1. gas-phase protolysis MoH2Cp2 + CH3CH2OH → MoH(CH3CH2O)Cp2 + H2: transition-state theory with Eckart tunneling on r2SCAN-D4//ωB97X-D3(BJ) (remark: the same calculation in ωB97M-V missed its lab check on rates) log10 of the high-pressure-limit rate constant (cm³ molecule⁻¹ s⁻¹) at 100 °C -41.8, log10 of the high-pressure-limit rate constant (cm³ molecule⁻¹ s⁻¹) at 200 °C -36.1, log10 of the high-pressure-limit rate constant (cm³ molecule⁻¹ s⁻¹) at 300 °C -32.4, log10 of the high-pressure-limit rate constant (cm³ molecule⁻¹ s⁻¹) at 400 °C -29.7
2. an O vacancy in amorphous In-Hf-Zn oxide (In:Hf:Zn = 3:1:2): hybrid DFT (HSE06) (remark: a learned potential made the glass; not checked against measurements; the RPA puts such levels lower in energy; some of its traps are shallow in r2SCAN, and may ionise in a larger cell; leaves out sites that trap nothing; at some sites another trap is over 1 eV lower) σ of ε(+2/0) over sites 0.52 eV, standard deviation of the (+2/0) charge transition level over sites, after any downhill hop in each charge state 0.44 eV, site-to-site standard deviation of the ε(+2/0) charge-transition level, both charge states at the same site 0.38 eV
3. clean Si(001)-2×1, strained by +3.0% in its plane, reaction Pb (adatom) + Si (top layer) → Pb (top layer) + Si (adatom) (incorporation of an adatom), 2.51 nm² cell: r2SCAN+rVV10 (remark: not checked against measurements) ΔE_inc (negative if favourable) 0.20 eV
4. nickel monosilicide (NiSi) (#62), Be hopping between interstitial positions, b is the shortest and c the longest lattice vector: PBEsol on r2SCAN geometries (remark: not checked against measurements) diffusion barrier along [010] 1.63 eV, activation energy for migration within the (100) plane 1.93 eV, Em (3D) 1.93 eV, transition-state solution energy of Be, highest saddle, vs. elemental bulk Be 2.62 eV
5. C-doped CaTiO3 perovskite (1 C replacing Ti per 8 f.u.), no residual stress, S.G. P1, a ≤ b ≤ c in the pseudocubic frame: r2SCAN+rVV10 (remark: not checked against measurements; includes local shifts around the defects) site-averaged Ti polar displacement δa 0.029 angstrom, polar displacement parallel to b averaged over titanium sites 0.032 angstrom, average Ti polar off-centering along c 0.078 angstrom
6. first-order saddle point on the gas-phase ligand-exchange pathway from SiBr4 + Ga(CH3)3 to SiBr3CH3 + Ga(CH3)2Br, reaction path with spin multiplicity 1: ωB97X-D3(BJ) r(Ga–Br) for the bond being formed 2.56 angstrom, MBO of the forming Ga–Br bond 0.36
7. monoclinic HfO2 (P21/c), Nb on Hf's site next to Sc on Hf's site, in its lowest form at each charge: hybrid DFT (HSE06) (remark: the supercell may bias an open shell's anisotropy; not checked against measurements) thermodynamic transition level ε(+1/0) relative to the valence band maximum at a hydrostatic volumetric strain of -1.5% 0.371 eV, thermodynamic transition level ε(+1/0) relative to the valence band maximum at a hydrostatic volumetric strain of +1.5% 0.401 eV, (+1/0) charge transition level above the VBM at -2% biaxial strain in the (001) plane 0.420 eV, (+1/0) charge transition level above the VBM at +2% biaxial strain in the (001) plane 0.403 eV, ε(+1/0) − E_VBM under [100] uniaxial stress at -1% strain 0.386 eV, ε(+1/0) − E_VBM under [100] uniaxial stress at +1% strain 0.381 eV
8. zinc- and zirconium-codoped wurtzite Al0.75Sc0.25N, with 4.17% and 4.17% of cation sites occupied, respectively, 0 GPa, one Al32Sc12Zr2Zn2N48 quasirandom supercell, spatially uniform +P to −P switching through P6_3/mmc: DFT (r2SCAN) (remark: not checked against measurements) ferroelectric switching barrier 110.3 meV per formula unit, energy difference between the reversed and initial states at fixed dopant positions 10.8 meV per formula unit, half the switched polarization along c 113.4 μC cm⁻²